r²SCAN gives Sc3Sb2S (P-3m1) a S 3p orbital occupancy per atom of 4.8 and an EF-referenced center of mass of the occupied S 3p partial DOS of -5.32 eV.

r²SCAN predicts that Cs2Pb3F8 (C2/m) has a F 2p orbital occupancy per atom of 5.7 and a centre of gravity of the occupied F 2p states with respect to the top of the valence band of -2.63 eV.

r²SCAN gives Mg2NiGe2 (C2/m) a Ni 3d orbital occupancy per atom of 9.0, an EF-referenced center of mass of the occupied Ni 3d partial DOS of -2.28 eV, a Ge 4s orbital occupancy per atom of 1.6, an EF-referenced center of mass of the occupied Ge 4s partial DOS of -9.03 eV, a Ge 4p orbital occupancy per atom of 3.6 and an EF-referenced center of mass of the occupied Ge 4p partial DOS of -3.45 eV.

r²SCAN predicts that K3Pd3P2 (R-3m) has a K 3p orbital occupancy per atom of 6.0, an EF-referenced center of mass of the occupied K 3p partial DOS of -14.51 eV, a Pd 4d orbital occupancy per atom of 9.3, an EF-referenced center of mass of the occupied Pd 4d partial DOS of -2.69 eV, a P 3p orbital occupancy per atom of 4.0 and an EF-referenced center of mass of the occupied P 3p partial DOS of -2.40 eV.